- CuAu5Bi4 (I4): DFT (r2SCAN) volume-normalized absorption cross section of a small nanosphere in water (400–700 nm) 14 μm²/μm³, volume-normalized absorption cross section of a small nanosphere in water (700–1350 nm) 2.3 μm²/μm³
- Ba3Zn2 (P4/mmm): DFT (r2SCAN) μ0M 0.002 T, spin polarisation at the Fermi level -15 %
- Sr2Au3ZnAl4 (P-4m2): DFT (r2SCAN) DOS at EF with SOC 0.40 per eV per atom
- TcSCl3 (P1): r²SCAN+rVV10 average volume per atom 25 A^3/atom